compound; space group; system; method; remark; ionization potential [eV]
orthorhombic rubidium potassium chloride (RbK2Cl3); Immm; (010) facet, 9.5 Å film; LDA; -; 6.34
orthorhombic francium telluride (Fr2Te3); Cmc21; (110) facet, 6.9 Å film; r²SCAN; -; 4.08
orthorhombic titanium chloride (TiCl2); Fmm2; atomically thin sheet, 2 layers; HSE06+D3; -; 4.45
monoclinic Fe2P2O7; P21/c; (010) facet, 14.7 Å film; PBEsol; -; 4.46
orthorhombic calcium bismuth oxide (CaBi2O4); Fdd2; (010) facet, 14.9 Å film; HISS+SOC; -; 5.50
monoclinic copper manganese bismuth selenide (CuMnBiSe3); P21/m; (010) facet, 7.9 Å film; r²SCAN; not the ground state; 5.19
CsBH4; F-43m; (110) surface, 12.8 Å film; r²SCAN+rVV10; -; 6.46
Cs2MoO2S2; C2/c; (001) surface, 8.7 Å film; r²SCAN; -; 5.77